DFT results

bare W(110) slab, MoCl5 adsorbed on a full inhibitor layer of benzaldehyde (bound by benzaldehyde → C7H5O* + ½ H2; 2.0 per nm²), less one molecule per cell,, 1.48 nm² of surface per supercell; r2SCAN+rVV10 (remark: not checked against measurements); E_ads of the molecule (negative = bound): -6.75 eV
non-crystalline TiO₂ with 4.1 surface OH groups per square nanometer, MoO2Cl2 adsorbed, 1.46 nm² of surface per supercell; HSE06-D3(BJ)//r2SCAN+rVV10 (remark: not checked against measurements; one patch of a glass that a learned potential made); E_ads of the molecule (negative = bound): -1.43 eV
non-crystalline Al₂O₃ with 7.2 surface OH groups per square nanometer, 1-octanethiol adsorbed, 2.22 nm² of surface per supercell; ωB97M-V//r2SCAN+rVV10 (remark: not checked against measurements; one patch of a glass that a learned potential made; the slab has a lower form); E_ads of the molecule (negative = bound): -1.38 eV
bare Ru(0001) slab, MoO2Cl2 adsorbed on a full inhibitor layer of acetylacetone (enol) (bound by Hacac → C5H7O2* + ½ H2; 2.5 per nm²), 1.57 nm² of surface per supercell; r2SCAN+rVV10 (remark: not checked against measurements); E_ads of the molecule (negative = bound): -1.20 eV
4H-SiC(0001) with 1 ML of OH (one atop each surface Si), RuO4 adsorbed, 0.98 nm² of surface per supercell; r2SCAN+rVV10 (remark: not checked against measurements; an electron probably moves on adsorption; on the hexagonally stacked one of this polytype's two terraces); E_ads of the molecule (negative = bound): -0.39 eV
NH₂/NH-terminated amorphous Si₃N₄ (4.3 NH₂/nm², 4.3 NH/nm²), 1,3-diisopropylimidazol-2-ylidene adsorbed, 2.33 nm² of surface per supercell; ωB97M-V//r2SCAN+rVV10 (remark: not checked against measurements; one patch of a glass that a learned potential made; the slab has a lower form); E_ads of the molecule (negative = bound): -1.16 eV
methylated amorphous SiO2 (a model of SiOCH), with 2.8 Si-CH3 and 1.4 OH per nm², (benzene)(1,3-cyclohexadiene)ruthenium adsorbed, 1.45 nm² cell; ωB97M-V//r2SCAN+rVV10 (remark: not checked against measurements; one patch of a glass that a learned potential made; the slab may have a lower form); E_ads of the molecule (negative = bound): -0.91 eV
amorphous WO3 with 4.1 OH per nm² (a model of tungsten's native oxide), carrying the product of Mo(CO)6 → Mo(CO)5* + CO, H2 adsorbed, 1.46 nm² of surface per supercell; r2SCAN+rVV10 (remark: not checked against measurements; one patch of a glass that a learned potential made; the precursor's own reaction is doubtful); E_ads of the molecule (negative = bound): -0.10 eV